According to DD-PBE0 on HSE06 geometries, Mn on Ti's site in rutile TiO2 (space group P42/mnm) (charge -2, spin 5/2, about D2h symmetry, nucleus: Ti with 6 O at 1.87 to 1.99 Å, 3.56 Å from the atom with the most spin, mean of 4 alike) (remark: hardly checked against measurements for such a metal) has an isotropic ⁴⁷Ti hyperfine coupling a of 0.36 MHz and an axial ⁴⁷Ti hyperfine coupling b (A∥ = a + 2b) of -0.15 MHz.